First-principles data

Task: estimate the r2SCAN result for the (31-44) twin boundary in hexagonal close-packed zirconium (remark: a lower structure may exist; may depend on the cell's size).
Answer: shortest Zr–Zr interatomic distance 2.80 Å